Compound  System  Theory  Remark  Change in the electrostatic potential discontinuity, top-side minus bottom-side vacuum [mV]  Reversible 2D polarisation P_⊥ (half the absolute change in perpendicular dipole moment per unit area) [pC/m]
bilayer of boron phosphide on MoSSe (Se-Mo-S from the bottom) sliding from AbA Bc to AbA Ca stacking  stacking listed bottom to top, anions in uppercase, layers strained to a common in-plane lattice constant  rev-vdW-DF2  not checked against measurements; only one of the two stackings is stable, so it can't switch  -2.0  0.009
bilayer α-In2Se3-type In2S3 with neither fourfold side at the interface, sliding from AbBcA BaCcB to AbBcA CbAaC stacking  P = 1 GPa along the layer normal, ABC notation starting at the bottom, uppercase for anion sites  HSE06-D3(BJ) on r2SCAN+rVV10 geometries  not checked against measurements; a layer's own planes slip at some shifts, so it may keep its form only by symmetry  17.8  0.079
a bilayer of SnSSe (S-Sn-Se from the bottom) on ZrSe2 sliding from AbC AbC to AbC BcA stacking  sites lettered from the bottom, anions in capitals, strained to a common lattice  rev-vdW-DF2  not checked against measurements; rough, as the gap is nearly or fully closed  -6.1  0.027